Calculated properties

With r²SCAN, we obtain for Y2IrO5 in C2/m a density of 7.03 g/cm³, an energy above competing phases of 74 meV/atom and a cohesive energy of 6.42 eV/atom.
With r²SCAN+rVV10, we obtain for Co₂Sc₂Se₅ in No. 156 a density of 4.94 g/cm³, an energy above competing phases of 78 meV/atom and a cohesive energy of 4.70 eV/atom.
Calculations on BiSeO₂ in No. 8 with r²SCAN+rVV10 yield a volume of 17.1 Å³ per atom.
Calculations on Be3Al2C3 in R3m with the RPA on formation and cohesion (on r²SCAN's orbitals) yield a formation energy by the RPA of -0.23 eV per atom and a cohesive energy by the RPA of 4.90 eV per atom.